Computed values

Zr2CrB2 in P4/mbm, #127, spins ferromagnetic
functional: WC
magnetic moment: 0.2 μB per atom

Ca2CrGaO5 in Ima2, #46
functional: r2SCAN meta-GGA
magnetic moment: 0.0 μB per atom

rhodochrosite (MnCO3)
functional: PBE+U
magnetic moment: 0.0 μB per atom

K2NaCr3F12 in R-3m, #166
functional: r2SCAN meta-GGA
magnetic moment: 0.2 μB per atom

IrCo2Ni in P4/mmm, at 12 GPa
functional: WC
magnetic moment: 0.9 μB per atom

Ba2PbRuO6 in C2/m
functional: DFT (PBE)
magnetic moment: 0.2 μB per atom

LaCoSi2O7 in Cmme, #67
functional: PBE+U
magnetic moment: 0.0 μB per atom

L12 Ni3Fe in Pm-3m
functional: rev-vdW-DF2
magnetic moment: 1.2 μB per atom
experiment: saturation moment per atom 1.2 μB (Cu3Au type, ordered, approximate)

MoCo3Ge4 in R3, #146
functional: RPBE
magnetic moment: 0.1 μB per atom

RhCo in R-3m, #166
functional: WC
magnetic moment: 1.1 μB per atom

TaReS2Se2 in P3m1, #156
functional: SCAN
magnetic moment: 0.0 μB per atom

Mn2PI in P3m1, #156
functional: r2SCAN meta-GGA
remark: not the ground state
magnetic moment: 2.2 μB per atom

SrPbCrNbO6 in F-43m, -2.25% biaxial strain in the (001) plane
functional: HSE06 hybrid DFT
magnetic moment: 0.3 μB per atom

AlInMnNi in P4/mmm
functional: WC
magnetic moment: 0.6 μB per atom

SrFeTaO5 in C2/c, #15
functional: PBE+U
magnetic moment: 0.0 μB per atom

FeNbS4 in P-6m2
functional: rev-vdW-DF2
magnetic moment: 0.2 μB per atom

fcc Ni
functional: DFT (PBE)
magnetic moment: 0.6 μB per atom
experiment: saturation moment per atom 0.604 μB (extrapolated to 0 K)

Ag2Mn2OF6 in Fd-3m
functional: r2SCAN meta-GGA
magnetic moment: 0.8 μB per atom

Co4AlSiO8 in F-43m, #216
functional: r2SCAN meta-GGA
magnetic moment: 0.9 μB per atom

FeCoB in Cm, #8
functional: LAK
magnetic moment: 1.3 μB per atom

Co2Si in Pnnm, #58, on the lattice of Pd2Si
functional: r2SCAN meta-GGA
magnetic moment: 1.0 μB per atom

WMo2ReS8 in P3m1, #156
functional: PBE+D3(BJ)
magnetic moment: 0.0 μB per atom

RbMnB3F12 in Cm, #8
functional: r2SCAN meta-GGA
magnetic moment: 0.3 μB per atom

Cr2PBr2I in Pmm2, spins alternating (010) planes
functional: DFT-LDA
magnetic moment: 0.1 μB per atom